* Nb2Fe(100) surface in No. 139, 7.8 Å thick: N12 net magnetization 0.4 μB/atom
* RuNi2Pt3 in No. 38: GGA-PBEsol net magnetization 0.2 μB/atom
* Fe2Ge, (10-10) surface slab, around 11 Å in thickness: HSE net magnetization 1.9 μB/atom
* MgMnPd6(100) surface in No. 107, 9.7 Å thick: AM05 net magnetization 0.6 μB/atom